DFT results

La2Cu2O5 (space group Pbam, no. 55), (001) biaxial strain, ε = -2.4% by r2SCAN+SOC -> DOS near E_F (about ±0.4 eV) 0.235 states/eV per atom
Pd5AuSn3 (space group P63/mcm, no. 193) by r2SCAN+SOC -> DOS near E_F (about ±0.4 eV) 0.317 states/eV per atom
W3TaSe8 (space group P-6m2, no. 187) by HSE06+D3(BJ) -> DOS near E_F (about ±0.4 eV) 0.150 states/eV per atom
Co2Cu5Ni5 (space group C2/m, no. 12) by r2SCAN+rVV10 -> DOS near E_F (about ±0.4 eV) 0.842 states/eV per atom, spin polarization P close to the Fermi level -60.29 %, largest single-site spin moment (m_max) 2.047 Bohr magnetons
4Hb-TaS2 (space group P63/mmc), +1% biaxial strain in the (0001) plane by vdW-DF3-opt1 -> DOS near E_F (about ±0.4 eV) 0.537 states/eV per atom, strain energy per atom 2.733 meV/atom, average in-plane stress (σ_xx + σ_yy)/2 (tensile > 0) 2.385 GPa
Sr9Cd4Bi9 (space group Pbam), +1% biaxial strain in the (010) plane by r2SCAN -> DOS near E_F (about ±0.4 eV) 0.282 states/eV per atom, strain energy per atom 1.363 meV/atom, average in-plane stress (σ_xx + σ_yy)/2 (tensile > 0) 0.592 GPa
Ti4CoNi3 (space group Cm, no. 8), Cm configuration, 50% heteroatomic pairs by vdW-DF3-opt2 -> DOS near E_F (about ±0.4 eV) 0.860 states/eV per atom
Sc2CoNiZn2 (space group C2/m, no. 12) by r2SCAN -> DOS near E_F (about ±0.4 eV) 0.701 states/eV per atom, total-energy difference E − E(ordered Pmma) -6.489 meV/atom
CdCoF5 (space group Immm), no spin by PBEsol -> DOS near E_F (about ±0.4 eV) 0.873 states/eV per atom
Co4RhNiAl6 (space group Imm2, no. 44), uniaxial [001] strain of -0.5% by r2SCAN -> DOS near E_F (about ±0.4 eV) 0.348 states/eV per atom, spin polarization P close to the Fermi level 38.63 %, largest single-site spin moment (m_max) 0.727 Bohr magnetons
PtSi (space group Pnma, no. 62), keeping the PuSi lattice by r2SCAN-L -> DOS near E_F (about ±0.4 eV) 0.435 states/eV per atom
hexagonal Laves phase YOs2, (0001) biaxial strain, ε = +2.4% by r2SCAN -> DOS near E_F (about ±0.4 eV) 0.935 states/eV per atom, average in-plane stress (σ_xx + σ_yy)/2 (tensile > 0) 4.798 GPa
ZrTi2Pd5 (space group Imm2) by optPBE-vdW -> DOS near E_F (about ±0.4 eV) 0.752 states/eV per atom
HfTiAu8Zn6 (space group Cmmm, no. 65), uniaxial [100] strain of -1.2% by PBEsol -> DOS near E_F (about ±0.4 eV) 0.449 states/eV per atom, strain energy per atom 0.436 meV/atom, σ (uniaxial, tension positive) -0.431 GPa
In8Al2N8BiSb (space group Pm, no. 6) by r2SCAN -> DOS near E_F (about ±0.4 eV) 0.124 states/eV per atom
Mn5P3 (space group I4/mcm) by PBEsol -> DOS near E_F (about ±0.4 eV) 1.072 states/eV per atom, spin polarization P close to the Fermi level -10.56 %, G_Hill 62.64 GPa, polycrystalline Young's modulus (Hill) 164.6 GPa, single-crystal elastic constant C11 215.3 GPa, single-crystal elastic constant C12 73.46 GPa
La3Pd4Ag4 (space group Immm, no. 71), keeping the La3Pd4Zn4 lattice by r2SCAN -> DOS near E_F (about ±0.4 eV) 0.447 states/eV per atom, G_Hill 22.45 GPa, polycrystalline Young's modulus (Hill) 63.47 GPa, polycrystalline Poisson's ratio ν (Hill average) 0.413, isotropic aggregate V_P 4.022 km s⁻¹, polycrystalline shear wave velocity 1.546 km s⁻¹
Pd2AgCu3 (space group I4/mmm, no. 139), I4/mmm configuration, 56% heteroatomic pairs by vdW-DF -> DOS near E_F (about ±0.4 eV) 0.268 states/eV per atom
Fe7Cr6 (space group R-3m, no. 166), +2% biaxial strain in (0001), no Poisson relaxation by r2SCAN -> DOS near E_F (about ±0.4 eV) 1.056 states/eV per atom, spin polarization P close to the Fermi level 32.05 %, largest single-site spin moment (m_max) 3.269 Bohr magnetons, strain energy per atom 18.46 meV/atom, average in-plane stress (σ_xx + σ_yy)/2 (tensile > 0) 2.785 GPa
SnGe3Si10 (space group R3m, no. 160) by r2SCAN -> DOS near E_F (about ±0.4 eV) 0.077 states/eV per atom
Cr3WB4 (space group Pc), -1.2% biaxial strain in the (001) plane by MGGAC -> DOS near E_F (about ±0.4 eV) 0.521 states/eV per atom
Zr5Se8Te2 (space group P3m1, no. 156) by rMS-RPBEl -> DOS near E_F (about ±0.4 eV) 0.217 states/eV per atom
Co3AgAu2Sb6 (space group R-3) by r2SCAN -> DOS near E_F (about ±0.4 eV) 0.619 states/eV per atom
FeCo2Rh (space group Pnma, no. 62) by r2SCAN -> DOS near E_F (about ±0.4 eV) 0.898 states/eV per atom, spin polarization P close to the Fermi level -68.10 %, largest single-site spin moment (m_max) 3.112 Bohr magnetons